Simulation summary

antiperovskite Cu$_{3}$NPd by WC → N(E) within ~0.2 eV of E$_{F}$ 0.097 states/eV per atom
Mg$_{2}$O$_{7}$Zn$_{5}$ (R3m), -0.5% biaxial strain in the (10-10) plane by PBEsol → E(ε) − E(0) 0.398 meV/atom, mean biaxial stress (tension positive) -0.936 GPa
AlAsBN (P$\bar{6}$m2) by PET-MAD-S 1.6+D3(BJ) (machine-learned potential) → bulk modulus K 78 GPa
O$_{4}$ScTa (Cmmm) by PBE+U → calculated smallest direct gap 2.575 eV